| Formula | Space group | Functional | Result |
|---|---|---|---|
| pyrochlore Y2Ge2O7 | Fd-3m | DFT-r2SCAN | pressure derivative of the band gap 62.5 meV/GPa; calculated band-gap deformation potential dE_g/d ln V -13.5 eV; calculated slope of the minimum direct gap vs. ln(V/V0) -12.9 eV; inverse volume compressibility 216 GPa |
| InGaAl2S6 | C2/c | DFT-r2SCAN | pressure derivative of the band gap -61.8 meV/GPa; calculated band-gap deformation potential dE_g/d ln V 1.41 eV; inverse volume compressibility 22.8 GPa |
| Fe21O23 | P1 | r²SCAN+U | pressure derivative of the band gap -6.4 meV/GPa; calculated band-gap deformation potential dE_g/d ln V 1.03 eV; volume dependence of the magnetic moment, ∂ln m/∂ln V 0.11; inverse volume compressibility 161 GPa |
| Sr6La2Al5Ta3O24 | R-3m | DFT-r2SCAN | pressure derivative of the band gap 6.7 meV/GPa; calculated band-gap deformation potential dE_g/d ln V -1.29 eV; inverse volume compressibility 192 GPa |
| MnP2O7 | P-1 | r²SCAN+U | pressure derivative of the band gap 69.0 meV/GPa; calculated band-gap deformation potential dE_g/d ln V -5.10 eV; calculated slope of the minimum direct gap vs. ln(V/V0) -5.05 eV; volume dependence of the magnetic moment, ∂ln m/∂ln V 0.19; inverse volume compressibility 74.0 GPa |
| C3H4BrCdN3S | P21/c | r²SCAN+rVV10 | pressure derivative of the band gap -43.2 meV/GPa; calculated band-gap deformation potential dE_g/d ln V 0.59 eV; calculated slope of the minimum direct gap vs. ln(V/V0) 0.62 eV; inverse volume compressibility 13.5 GPa |
| Ba3LuB9O18 | P63/m | DFT-r2SCAN | pressure derivative of the band gap 97.4 meV/GPa; calculated band-gap deformation potential dE_g/d ln V -4.94 eV; calculated slope of the minimum direct gap vs. ln(V/V0) -5.11 eV; inverse volume compressibility 50.7 GPa |
| C6H4PbS2 | P21/c | r²SCAN+rVV10 | pressure derivative of the band gap -51.6 meV/GPa; calculated band-gap deformation potential dE_g/d ln V 1.39 eV; calculated slope of the minimum direct gap vs. ln(V/V0) 0.02 eV; inverse volume compressibility 26.9 GPa |
| PbThI6 | P-31c | r²SCAN+rVV10 | pressure derivative of the band gap -108 meV/GPa; calculated band-gap deformation potential dE_g/d ln V 1.98 eV; calculated slope of the minimum direct gap vs. ln(V/V0) 0.87 eV; inverse volume compressibility 18.3 GPa |
| Na6MnSe4 | P63mc | r²SCAN+rVV10 | pressure derivative of the band gap 63.9 meV/GPa; calculated band-gap deformation potential dE_g/d ln V -1.84 eV; calculated slope of the minimum direct gap vs. ln(V/V0) -1.84 eV; volume dependence of the magnetic moment, ∂ln m/∂ln V 0.02; inverse volume compressibility 28.9 GPa |
| AsSe2 | C2 | r²SCAN+rVV10 | pressure derivative of the band gap -69.7 meV/GPa; calculated band-gap deformation potential dE_g/d ln V 0.99 eV; calculated slope of the minimum direct gap vs. ln(V/V0) 3.48 eV; inverse volume compressibility 14.2 GPa |
| Mg2WMoN4 | P-6m2 | DFT-r2SCAN | pressure derivative of the band gap 9.4 meV/GPa; calculated band-gap deformation potential dE_g/d ln V -2.53 eV; calculated slope of the minimum direct gap vs. ln(V/V0) -0.76 eV; inverse volume compressibility 270 GPa |